Simulation summary

DFT-r2SCAN predicts that Hf2Zr3Ni2 (space group #12) has an interband ε2 (0.5 eV) of 66, an interband ε2 (0.75 eV) of 49, an interband ε2 (1 eV) of 43, an interband ε2 (1.25 eV) of 33, an interband ε2 (1.5 eV) of 32 and an interband ε2 (2 eV) of 23. DFT-r2SCAN gives Cu6Ag (space group I4/mmm) a reflectance (450 nm) of 59 %, a reflectance (550 nm) of 67 %, a reflectance (633 nm) of 73 % and a reflectance (650 nm) of 75 %. DFT-r2SCAN gives SrRh2Bi2 (space group P21/m) a shear modulus of 13.5 GPa, a Young's modulus of 38.6 GPa, a Poisson ratio of 0.43, a density of 9.77 g/cm³, a hydrostatic bulk modulus of 85.9 GPa and a universal anisotropy index of 5.2. DFT-r2SCAN gives Sr2PdCu4Ge3 (space group P-4m2) a nearest neighbours (Cu–Ge) of 2.46 Å, a nearest neighbours (Pd–Cu) of 2.52 Å and a nearest neighbours (Sr–Cu) of 3.22 Å. DFT-r2SCAN gives Sr4CaAl9 (space group #166) a mean interband ε2 from 800 to 2500 nm of 33. r2SCAN+rVV10 predicts that C11H8N4O7 (space group #2) has a formation energy of -0.15 eV/atom. DFT-r2SCAN predicts that Fe5Ge3 (space group #15) has a states at the Fermi level of 0.50 per eV per atom. DFT-r2SCAN predicts that SrFe2Sn2 (space group #59) has a states at the Fermi level per eV per atom of its element (Sr 4d) of 0.31, a states at the Fermi level per eV per atom of its element (Fe 3d) of 0.86, a states at the Fermi level per eV per atom of its element (Sn 5s) of 0.025 and a states at the Fermi level per eV per atom of its element (Sn 5p) of 0.28. r2SCAN+rVV10 predicts that C3H3KO3 (space group #14) has a bulk modulus of 17 GPa. DFT-r2SCAN predicts that Sc2WB6 (space group P6/mmm) has a shear modulus of 242 GPa, a Young's modulus of 547 GPa, a Poisson ratio of 0.13, a density of 6.73 g/cm³, a hydrostatic bulk modulus of 244 GPa and a universal anisotropy index of 0.20. DFT-r2SCAN predicts that Y2Cu3ZnAl4 (space group P-4m2) has a shear modulus of 46.9 GPa, a Young's modulus of 121 GPa, a Poisson ratio of 0.29, a density of 5.18 g/cm³, a hydrostatic bulk modulus of 97.4 GPa and a universal anisotropy index of 0.34. r2SCAN+rVV10 gives BaAgCmSe3 (space group #63) a formation energy of -1.76 eV/atom. DFT-r2SCAN predicts that Ti2FeRh (space group #123) has a mean Bader basin volume (Ti) of 9.8 Å³, a mean Bader basin volume (Fe) of 16.4 Å³ and a mean Bader basin volume (Rh) of 20.0 Å³. r2SCAN+U+rVV10 predicts that K5TiCl8 (space group #65) has a formation energy of -2.13 eV/atom. DFT-r2SCAN predicts that LaRh3B (space group Pm-3m) has a permittivity at 633 nm (ε1) of 12 and a permittivity at 633 nm (ε2) of 29. r2SCAN+rVV10 predicts that PtZr6Cl15 (space group Im-3m) has a formation energy of -2.03 eV/atom.